First-principles data

With HSE06 on r2SCAN geometries, we obtain for an O atom (bonded to 1 Ga and 2 Zn; to 1 In, 1 Ga and 1 Zn without the defect; 3.23 Å from the defect) at an O vacancy holding one H (charge -1; as H on metal; the missing O was bonded to 2 In and 2 Zn; nearest metals Zn at 1.7 Å, Zn at 1.9 Å, In at 2.7 Å, In at 2.7 Å and Ga at 3.2 Å) in a-InGaZnO₄ model prepared by cooling at 270 K/ps (remark: such values missed their lab check; a learned potential made the glass; metals trap two of the electrons, and in HSE06 such forms are almost never as stable as charge +1; includes a lasting rearrangement of the glass) a quadrupole coupling C_Q of ¹⁷O of 4.40 MHz.